Calculated properties

Q: What does HSE06-D3(BJ)//r²SCAN+rVV10 with a ωB97M-V cluster correction give for the etch step (*Ge)GeF3 + *Ge-F → *Ge + *Ge + GeF4(g) (GeF4 leaving, with a neighbour's F; once the site has reacted with 2 F2) on F-terminated Ge(110) (one F per surface Ge atom) (1.36 nm² supercell) (remark: r2SCAN+rVV10 missed its lab check on barriers; may include the relief of strain in an etched pit; other bonds change too)?
A: The reverse activation energy relative to the adsorbed products is 0.25 eV.

Q: What does rev-vdW-DF2//r²SCAN+rVV10 give for the reaction SiH2(NEt2)2 → SiH2(NEt2)* + NEt2* (dissociative adsorption) on bare β-Si3N4(0001) (1.50 nm² surface cell) (remark: r2SCAN+rVV10 missed its lab check on barriers; other bonds change too)?
A: The reverse barrier height is 4.16 eV.

Q: What does HSE06-D3(BJ)//r²SCAN+rVV10 give for the reaction CH3* + H* → CH4(g) (recombinative desorption) at facing atoms of two dimer rows (Si-CH3 and Ge-H) on otherwise clean Si(001)-2×1 (2.36 nm² cell) (remark: r2SCAN+rVV10 missed its lab check on barriers; a bare dimer is flat rather than buckled in some state; a spin crossing wasn't calculated; a structure isn't fully relaxed)?
A: The reverse activation energy relative to the adsorbed products is 1.12 eV.

Task: estimate the RPBE//r²SCAN+rVV10 result for the reaction Al(CH3)2* + H* → AlCH3* + CH4(g) (elimination from an adsorbed fragment; the group's CH3 leaves with the other site's H) at two bonded surface atoms (Al-H and N-Al(CH3)2) on otherwise clean AlN(10-10) (1.23 nm² cell) (remark: not checked against measurements; a higher saddle may lie on the way; the forward barrier counts from a state in which a bond has already changed; the saddle covers only a later part of the step; the saddle covers only part of the step; the surface rearranged as it relaxed).
Answer: reverse activation energy relative to the adsorbed products 0.94 eV

Q: What does rev-vdW-DF2//r²SCAN+rVV10 give for the reaction O-H* + SiH(NMe2)3 → O-SiH(NMe2)2* + HNMe2 (first ligand exchange) on hydroxylated monoclinic HfO2(-111), with 2.3 terminal OH and 2.3 bridging OH per nm² (1.31 nm² cell) (remark: r2SCAN+rVV10 missed its lab check on barriers; a higher saddle may lie on the way; other bonds change too; the by-product is still bonded)?
A: The reverse activation energy relative to the adsorbed products is 0.15 eV.

Task: estimate the rev-vdW-DF2//r²SCAN+rVV10 result for the reaction H2 → H* + H* (dissociative adsorption) on bare (110) face of rutile TiO$_{2}$ (surface cell area 1.15 nm²) (remark: r2SCAN+rVV10 missed its lab check on barriers; a product with both H on O may be much lower; sensitive to the slab's thickness).
Answer: reverse reaction barrier 0.24 eV

Q: What does RPBE//r²SCAN+rVV10 give for the etch step *AsH2 + *AsH → *As + AsH3(g) (AsH3 forming from AsH2 and a neighbouring AsH; once the site has reacted with 3 HF) on bare GaAs(110) (1.35 nm² cell) (remark: not checked against measurements; a higher saddle may lie on the way; the initial surface may have a lower form; the product's form varies between like surfaces; the reference surface relaxed to a lower form; the saddle covers only a later part of the step; the saddle covers only part of the step)?
A: The reverse activation energy relative to the adsorbed products is 1.11 eV.

Task: estimate the DFT-r2SCAN result for an ordinary Si-Si bond near the interface between SiO$_{2}$ and Si(001) (model 2) (1.9 Å into the Si from interface 1, total charge 0, reaction: Si-Si + HF → Si-F + H-Si) (remark: one path at one site in one model; an end point may not be fully relaxed; not checked against measurements).
Answer: activation energy of the reverse reaction 2.38 eV